MS-PBEl predicts that Sr2Ca2Sb2S (I4/mmm, tetragonal) (shear strain of +6.75% between the [001] and [110] directions) has a mean electron effective mass of 0.29 m_e. r²SCAN gives NiSeTe (P213, cubic) a volume of 19.5 Å³/atom. HSE06 gives PdCrTe4 (P2/m, monoclinic) (remark: doubtful: it includes the strain energy of another functional's geometry) a formation energy of -0.39 eV/atom. vdW-DF-cx predicts that Ru3Ge (P63/mmc, hexagonal) has a calculated band gap of 0.00 eV. optB88-vdW+SOC gives RuNiPtIn (F-43m, cubic) a net magnetic moment of 0.29 μB/atom. PET-OMat-S (machine-learned potential) gives Hf2NbTl (Cmcm, orthorhombic) a bulk modulus of 111 GPa. TM gives CrAu3 (Pm-3m) (-1% biaxial strain in the (001) plane) a net magnetic moment of 1.12 μB/atom. LDA+SOC predicts that Sc2Fe3Ir (R-3m, rhombohedral) (uud state) has a net magnetic moment of 0.10 μB/atom. GGA-PBEsol predicts that Ca4Ag3Ge (R-3m, rhombohedral) (+1.6% [11-20] uniaxial strain, lateral dimensions fixed) has a density of states within about 0.2 eV of the Fermi level of 0.431 states/eV per atom, an energy relative to the unstrained cell of 1.431 meV/atom and a uniaxial stress, positive in tension of 1.276 GPa. GGA-PBEsol predicts that In5GaAs3Sb3 (P3m1) has a formation energy of -0.10 eV/atom. CHGNet 0.3.0 (machine-learned potential) gives Ag2Sn2SiGeSe8 (C2, monoclinic) (remark: doubtful: it relaxed to a cell whose proportions differ from the given one's by over 8%) a volume of 28.4 Å³/atom. HSEsol gives WAl8 (I4/mmm, tetragonal) a calculated band gap of 0.00 eV.